Simulation summary

formula	functional	remark	result
germanium–Si0.25Ge0.71875Sn0.03125 heterointerface, coherently strained to (110)-oriented Ge	HSE06 + SOC	-	conduction-band offset (Si0.25Ge0.71875Sn0.03125 minus Ge) 0.0153 eV; valence-band offset (Ge minus Si0.25Ge0.71875Sn0.03125) 0.131 eV; calculated band gap E_g of Ge 0.716 eV; calculated band gap E_g of Si0.25Ge0.71875Sn0.03125 0.862 eV
zinc telluride–magnesium selenide heterointerface, coherently strained to (001)-oriented CdSe0.875Te0.125	HSE06 + SOC	-	conduction-band offset (MgSe minus ZnTe) -0.181 eV; valence-band offset (ZnTe minus MgSe) 1.59 eV; calculated band gap E_g of ZnTe 1.89 eV; calculated band gap E_g of MgSe 3.30 eV
InxGa1−xAs (x = 0.25)–AlAs1−xSbx (x = 0.25) heterointerface, coherently strained to (001)-oriented In0.25Ga0.75As	HSE06 + SOC	-	conduction-band offset (AlAs0.75Sb0.25 minus In0.25Ga0.75As) 0.516 eV; valence-band offset (In0.25Ga0.75As minus AlAs0.75Sb0.25) 0.194 eV; calculated band gap E_g of In0.25Ga0.75As 0.883 eV; calculated band gap E_g of AlAs0.75Sb0.25 1.59 eV
InAs/In0.25Al0.5625Ga0.1875As0.4375Sb0.5625 on InP(001)	HSE06 + SOC	-	conduction-band offset (In0.25Al0.5625Ga0.1875As0.4375Sb0.5625 minus InAs) 1.12 eV; valence-band offset (InAs minus In0.25Al0.5625Ga0.1875As0.4375Sb0.5625) -0.177 eV; calculated band gap E_g of InAs 0.319 eV; calculated band gap E_g of In0.25Al0.5625Ga0.1875As0.4375Sb0.5625 1.26 eV
InxAl1−xAs (x = 0.0625)–GaAs1−xSbx (x = 0.6875) heterointerface, coherently strained to (001)-oriented In0.25Ga0.75As	HSE06 + SOC	-	conduction-band offset (GaAs0.3125Sb0.6875 minus In0.0625Al0.9375As) 0.0936 eV; valence-band offset (In0.0625Al0.9375As minus GaAs0.3125Sb0.6875) -1.24 eV; calculated band gap E_g of In0.0625Al0.9375As 1.87 eV; calculated band gap E_g of GaAs0.3125Sb0.6875 0.727 eV
In0.125Ga0.875As0.125Sb0.875–InxAl1−xSb (x = 0.375) heterointerface, coherently strained to (001)-oriented GaSb	HSE06 + SOC	-	conduction-band offset (In0.375Al0.625Sb minus In0.125Ga0.875As0.125Sb0.875) 0.650 eV; valence-band offset (In0.125Ga0.875As0.125Sb0.875 minus In0.375Al0.625Sb) 0.126 eV; calculated band gap E_g of In0.125Ga0.875As0.125Sb0.875 0.404 eV; calculated band gap E_g of In0.375Al0.625Sb 1.18 eV
GaAs1−xSbx (x = 0.6875)–InxAl1−xAs (x = 0.25) heterointerface, coherently strained to (001)-oriented InP	HSE06 + SOC	-	conduction-band offset (In0.25Al0.75As minus GaAs0.3125Sb0.6875) 0.182 eV; valence-band offset (GaAs0.3125Sb0.6875 minus In0.25Al0.75As) 0.919 eV; calculated band gap E_g of GaAs0.3125Sb0.6875 0.652 eV; calculated band gap E_g of In0.25Al0.75As 1.75 eV
ZnxCd1−xTe (x = 0.5625)–magnesium telluride heterointerface, coherently strained to (110)-oriented Zn0.1875Cd0.8125Te	HSE06 + SOC	-	conduction-band offset (MgTe minus Zn0.5625Cd0.4375Te) 0.886 eV; valence-band offset (Zn0.5625Cd0.4375Te minus MgTe) 0.808 eV; calculated band gap E_g of Zn0.5625Cd0.4375Te 1.32 eV; calculated band gap E_g of MgTe 3.01 eV
In0.4375Ga0.5625As/Al0.625Ga0.375As on GaAs(001)	HSE06 + SOC	-	conduction-band offset (Al0.625Ga0.375As minus In0.4375Ga0.5625As) 0.659 eV; valence-band offset (In0.4375Ga0.5625As minus Al0.625Ga0.375As) 0.512 eV; calculated band gap E_g of In0.4375Ga0.5625As 0.784 eV; calculated band gap E_g of Al0.625Ga0.375As 1.95 eV
cadmium selenide–CdxMg1−xSe (x = 0.375) heterointerface, coherently strained to (001)-oriented Zn0.125Cd0.875Se	HSE06 + SOC	-	conduction-band offset (Cd0.375Mg0.625Se minus CdSe) 0.735 eV; valence-band offset (CdSe minus Cd0.375Mg0.625Se) 0.427 eV; calculated band gap E_g of CdSe 1.37 eV; calculated band gap E_g of Cd0.375Mg0.625Se 2.54 eV
ZnO/Cd0.1875Zn0.8125O on Cd0.125Zn0.875O(0001)	HSE06 + SOC	-	conduction-band offset (Cd0.1875Zn0.8125O minus ZnO) -0.427 eV; calculated band gap E_g of ZnO 2.48 eV; calculated band gap E_g of Cd0.1875Zn0.8125O 1.94 eV
Si0.4375Ge0.4375Sn0.125–silicon heterointerface, coherently strained to (001)-oriented Si	HSE06 + SOC	-	conduction-band offset (Si minus Si0.4375Ge0.4375Sn0.125) -0.127 eV; valence-band offset (Si0.4375Ge0.4375Sn0.125 minus Si) 0.893 eV; calculated band gap E_g of Si0.4375Ge0.4375Sn0.125 0.356 eV; calculated band gap E_g of Si 1.12 eV
In0.3125Ga0.6875As0.1875Sb0.8125–InxGa1−xSb (x = 0.5) heterointerface, coherently strained to (001)-oriented GaSb	HSE06 + SOC	-	conduction-band offset (In0.5Ga0.5Sb minus In0.3125Ga0.6875As0.1875Sb0.8125) 0.217 eV; valence-band offset (In0.3125Ga0.6875As0.1875Sb0.8125 minus In0.5Ga0.5Sb) -0.181 eV; calculated band gap E_g of In0.3125Ga0.6875As0.1875Sb0.8125 0.292 eV; calculated band gap E_g of In0.5Ga0.5Sb 0.328 eV
InxGa1−xAs (x = 0.8125)–InxAl1−xAs (x = 0.4375) heterointerface, coherently strained to (001)-oriented InP	HSE06 + SOC	-	conduction-band offset (In0.4375Al0.5625As minus In0.8125Ga0.1875As) 0.724 eV; valence-band offset (In0.8125Ga0.1875As minus In0.4375Al0.5625As) 0.382 eV; calculated band gap E_g of In0.8125Ga0.1875As 0.421 eV; calculated band gap E_g of In0.4375Al0.5625As 1.53 eV
In0.1875Ga0.8125As0.25Sb0.75–aluminum arsenide heterointerface, coherently strained to (001)-oriented In0.9375Al0.0625P	HSE06 + SOC	-	conduction-band offset (AlAs minus In0.1875Ga0.8125As0.25Sb0.75) 0.0208 eV; valence-band offset (In0.1875Ga0.8125As0.25Sb0.75 minus AlAs) 1.20 eV; calculated band gap E_g of In0.1875Ga0.8125As0.25Sb0.75 0.459 eV; calculated band gap E_g of AlAs 1.68 eV
YScxLu1−xO3 (x = 0.25)–LaAlxSc1−xO3 (x = 0.5) heterointerface, coherently strained to (001)-oriented LaAl0.5Sc0.5O3	a dielectric-dependent hybrid + SOC	this method failed a lab check: barrier for electrons	conduction-band offset (LaAl0.5Sc0.5O3 minus YSc0.25Lu0.75O3) -0.533 eV
β-(AlxGa1−x)2O3 (x = 0.125)–β-(AlxGa1−x)2O3 (x = 0.75) heterointerface, coherently strained to (010)-oriented β-Al0.25Ga1.75O3	a dielectric-dependent hybrid + SOC	-	conduction-band offset (β-Al1.5Ga0.5O3 minus β-Al0.25Ga1.75O3) 1.22 eV; calculated band gap E_g of β-Al0.25Ga1.75O3 5.31 eV; calculated band gap E_g of β-Al1.5Ga0.5O3 6.71 eV
HgxCd1−xTe (x = 0.25)–MgSe1−xTex (x = 0.25) heterointerface, coherently strained to (001)-oriented Zn0.5625Cd0.4375Te	HSE06 + SOC	-	conduction-band offset (MgSe0.75Te0.25 minus Hg0.25Cd0.75Te) 0.853 eV; valence-band offset (Hg0.25Cd0.75Te minus MgSe0.75Te0.25) 1.16 eV; calculated band gap E_g of Hg0.25Cd0.75Te 0.750 eV; calculated band gap E_g of MgSe0.75Te0.25 2.76 eV
GaAs0.4375P0.4375Sb0.125–InxAl1−xP (x = 0.4375) heterointerface, coherently strained to (001)-oriented GaAs	HSE06 + SOC	-	conduction-band offset (In0.4375Al0.5625P minus GaAs0.4375P0.4375Sb0.125) -0.137 eV; valence-band offset (GaAs0.4375P0.4375Sb0.125 minus In0.4375Al0.5625P) 0.822 eV; calculated band gap E_g of GaAs0.4375P0.4375Sb0.125 1.49 eV; calculated band gap E_g of In0.4375Al0.5625P 2.18 eV
In0.5Ga0.5As0.5Sb0.5–InxAl1−xAs (x = 0.1875) heterointerface, coherently strained to (001)-oriented InP	HSE06 + SOC	-	conduction-band offset (In0.1875Al0.8125As minus In0.5Ga0.5As0.5Sb0.5) 0.429 eV; valence-band offset (In0.5Ga0.5As0.5Sb0.5 minus In0.1875Al0.8125As) 0.915 eV; calculated band gap E_g of In0.5Ga0.5As0.5Sb0.5 0.409 eV; calculated band gap E_g of In0.1875Al0.8125As 1.75 eV
In0.5625Al0.125Ga0.3125As–indium phosphide heterointerface, coherently strained to (001)-oriented InP	HSE06 + SOC	-	conduction-band offset (InP minus In0.5625Al0.125Ga0.3125As) 0.234 eV; valence-band offset (In0.5625Al0.125Ga0.3125As minus InP) 0.380 eV; calculated band gap E_g of In0.5625Al0.125Ga0.3125As 0.771 eV; calculated band gap E_g of InP 1.38 eV
InxGa1−xAs (x = 0.4375)–InxAl1−xAs (x = 0.3125) heterointerface, coherently strained to (001)-oriented In0.25Ga0.75As	HSE06 + SOC	-	conduction-band offset (In0.3125Al0.6875As minus In0.4375Ga0.5625As) 0.767 eV; valence-band offset (In0.4375Ga0.5625As minus In0.3125Al0.6875As) 0.389 eV; calculated band gap E_g of In0.4375Ga0.5625As 0.747 eV; calculated band gap E_g of In0.3125Al0.6875As 1.90 eV
germanium–Si1−xGex (x = 0.6875) heterointerface, coherently strained to (001)-oriented Si0.3125Ge0.6875	HSE06 + SOC	-	conduction-band offset (Si0.3125Ge0.6875 minus Ge) -0.0923 eV; valence-band offset (Ge minus Si0.3125Ge0.6875) 0.324 eV; calculated band gap E_g of Ge 0.699 eV; calculated band gap E_g of Si0.3125Ge0.6875 0.931 eV
GaAs1−xSbx (x = 0.4375)–InxAl1−xAs (x = 0.0625) heterointerface, coherently strained to (001)-oriented AlAs0.75Sb0.25	HSE06 + SOC	-	conduction-band offset (In0.0625Al0.9375As minus GaAs0.5625Sb0.4375) 0.117 eV; valence-band offset (GaAs0.5625Sb0.4375 minus In0.0625Al0.9375As) 0.907 eV; calculated band gap E_g of GaAs0.5625Sb0.4375 0.796 eV; calculated band gap E_g of In0.0625Al0.9375As 1.82 eV